Q: What does r2SCAN-D4//ωB97X-D3(BJ) give for dissociative electron ionisation of an isolated CH2I2 molecule into CH2I⁺, atomic iodine and 2 outgoing electrons?
A: The thermochemical threshold energy at 0 K is 10.50 eV.